Computed values

AuAg5Ge2 (Amm2)
functional: r²SCAN
remark: doubtful: it includes the strain energy of another functional's geometry
mixing energy relative to Ag3Ge and Au3Ge in the P63/mmc structure: -16.46 meV atom⁻¹